Calculated properties

1. MoSi₂ (molybdenum silicide) (space group I4/mmm), molybdenum monovacancy (V_Mo): DFT-r2SCAN (remark: this method missed its lab check on diffusion in compounds; a lower path may exist; uses lower magnetic states in which it wasn't relaxed; may not be converged with the cell's size) activation enthalpy of diffusion perpendicular to c, ΔHf + ΔHm, at stoichiometry and 300 °C 8.25 eV, activation energy for diffusion along c (formation + migration), stoichiometric crystal at 300 °C 9.94 eV